Simulation summary

* GdSF [P4/nmm]: DFT (r2SCAN) gadolinium 5d occupation number per atom 1.5, centroid of the occupied Gd 5d PDOS (E_VBM = 0) -3.87 eV, gadolinium 4f occupation number per atom 7.1, centroid of the occupied Gd 4f PDOS (E_VBM = 0) -4.25 eV, sulfur 3p occupation number per atom 4.7, centroid of the occupied S 3p PDOS (E_VBM = 0) -1.71 eV
* rhombohedral Lu3ScO6 [R-3, No. 148]: DFT (r2SCAN) oxygen 2p occupation number per atom 5.0, centroid of the occupied O 2p PDOS (E_VBM = 0) -1.88 eV
* tetragonal Ca2Rh4GaSn3 [P-4m2, No. 115]: DFT (r2SCAN) rhodium 4d occupation number per atom 8.6, barycentre of the filled part of the Rh 4d band referenced to the Fermi energy -2.43 eV, gallium 4s occupation number per atom 1.3, barycentre of the filled part of the Ga 4s band referenced to the Fermi energy -6.57 eV, gallium 4p occupation number per atom 2.2, barycentre of the filled part of the Ga 4p band referenced to the Fermi energy -3.21 eV
* USe2Cl2 [C2/m]: r2SCAN+rVV10 uranium 6d occupation number per atom 2.2, uranium 5f occupation number per atom 2.9, centroid of the occupied U 5f PDOS (E_VBM = 0) -0.50 eV, selenium 4p occupation number per atom 4.1, centroid of the occupied Se 4p PDOS (E_VBM = 0) -2.51 eV, chlorine 3p occupation number per atom 5.3
* Ti2W2C3 [C2/m]: DFT (r2SCAN) titanium 3d occupation number per atom 2.8, barycentre of the filled part of the Ti 3d band referenced to the Fermi energy -3.38 eV, tungsten 5d occupation number per atom 4.8, barycentre of the filled part of the W 5d band referenced to the Fermi energy -3.77 eV, carbon 2p occupation number per atom 3.3, barycentre of the filled part of the C 2p band referenced to the Fermi energy -4.71 eV
* monoclinic YCrF7 [P21/c, No. 14]: r2SCAN+U yttrium 4d occupation number per atom 0.9, centroid of the occupied Y 4d PDOS (E_VBM = 0) -3.54 eV, chromium 3d occupation number per atom 3.6, centroid of the occupied Cr 3d PDOS (E_VBM = 0) -3.34 eV, fluorine 2p occupation number per atom 5.5, centroid of the occupied F 2p PDOS (E_VBM = 0) -2.90 eV
* orthorhombic Y4Pt3Zn [Imm2, No. 44]: DFT (r2SCAN) yttrium 4d occupation number per atom 2.0, barycentre of the filled part of the Y 4d band referenced to the Fermi energy -2.40 eV, platinum 5d occupation number per atom 9.1, barycentre of the filled part of the Pt 5d band referenced to the Fermi energy -3.51 eV, zinc 3d occupation number per atom 9.9, barycentre of the filled part of the Zn 3d band referenced to the Fermi energy -7.42 eV
* tetragonal CrSnGeO6 [P42nm, No. 102]: r2SCAN+U chromium 3d occupation number per atom 3.9, centroid of the occupied Cr 3d PDOS (E_VBM = 0) -3.17 eV, tin 5s occupation number per atom 0.6, centroid of the occupied Sn 5s PDOS (E_VBM = 0) -7.05 eV, tin 5p occupation number per atom 0.9, centroid of the occupied Sn 5p PDOS (E_VBM = 0) -4.63 eV